Calculated properties

strontium molybdenum telluride SrMo₆Te₈ (space group R3̄); r2SCAN+rVV10; L* value 71; colour parameter a* 0.00; CIE b* -2; C* value in CIELAB color space 2
YScAsSe (space group R3m); r²SCAN; L* value 59; colour parameter a* 4; CIE b* -7; C* value in CIELAB color space 8
intermetallic YHf₄Rh₅ (space group P4/mmm); r²SCAN; L* value 71; colour parameter a* 2; CIE b* 11; C* value in CIELAB color space 11
intermetallic Au₇In₂Bi (space group Cmmm); r²SCAN; L* value 87; colour parameter a* 0.00; CIE b* 3; C* value in CIELAB color space 3
intermetallic MoNiPt₂ (space group Pmmn); r²SCAN; L* value 85; colour parameter a* -2; CIE b* 0.00; C* value in CIELAB color space 2
intermetallic Y₂ScAl (space group Imm2); r²SCAN; L* value 78; colour parameter a* -1; CIE b* 1; C* value in CIELAB color space 1
intermetallic Mg₃RhZn₈ (space group R3m); r²SCAN; L* value 86; colour parameter a* 0.00; CIE b* 1; C* value in CIELAB color space 1
S₃Se₂SiY₆ (space group C2/m); r²SCAN; L* value 53; colour parameter a* -3; CIE b* -5; C* value in CIELAB color space 6
rock-salt holmium bismuthide; r2SCAN+rVV10; L* value 70; colour parameter a* 0.00; CIE b* 0.00; C* value in CIELAB color space 0.00
intermetallic CaMg₃Zn₄ (space group Pmma); r²SCAN; L* value 92; colour parameter a* 0.00; CIE b* 2; C* value in CIELAB color space 2
zirconium nickel nitride Zr₄Ni₂N (space group Fd3̄m); r²SCAN; L* value 74; colour parameter a* 1; CIE b* -4; C* value in CIELAB color space 4
intermetallic Co₅Ir (space group P6̄2m); r²SCAN; L* value 86; colour parameter a* -1; CIE b* 1; C* value in CIELAB color space 2
intermetallic HfTiRu (space group Imma); r²SCAN; L* value 80; colour parameter a* 0.00; CIE b* 2; C* value in CIELAB color space 2
intermetallic Ti₃AuIn₂ (space group P4/mmm); r²SCAN; L* value 74; colour parameter a* 2; CIE b* -2; C* value in CIELAB color space 2
titanium tantalum carbide Ti₃Ta₂C₄ (space group C2/m); r²SCAN; L* value 76; colour parameter a* -2; CIE b* 4; C* value in CIELAB color space 4
strontium zinc carbide SrZnC (space group C2/m); r²SCAN; L* value 79; colour parameter a* -3; CIE b* 9; C* value in CIELAB color space 9
intermetallic Sc₅Co₄In (space group P4/mmm); r²SCAN; L* value 73; colour parameter a* -1; CIE b* -4; C* value in CIELAB color space 5
intermetallic La₃Mg₄Rh₄ (space group Immm); r²SCAN; L* value 81; colour parameter a* 1; CIE b* 3; C* value in CIELAB color space 3
Ta2Nb2In (space group C2/m); r²SCAN; L* value 80; colour parameter a* 0.00; CIE b* 3; C* value in CIELAB color space 3
intermetallic La₃Mg₂Ga (space group P3̄m1); r²SCAN; L* value 82; colour parameter a* -4; CIE b* 2; C* value in CIELAB color space 5
Ag₂CdGeSe₂Te₂ (space group Fmm2); r2SCAN+rVV10; L* value 58; colour parameter a* 4; CIE b* -5; C* value in CIELAB color space 6
lanthanum scandium arsenide LaScAs₂ (space group R3̄m); r²SCAN; L* value 68; colour parameter a* -1; CIE b* 0.00; C* value in CIELAB color space 1
titanium rhodium silicide Ti₂RhSi₂ (space group P4/mbm); r²SCAN; L* value 77; colour parameter a* -1; CIE b* -1; C* value in CIELAB color space 2
hafnium zirconium nitride Hf₂Zr₃N₄ (space group P3̄m1); r²SCAN; L* value 78; colour parameter a* 2; CIE b* 11; C* value in CIELAB color space 12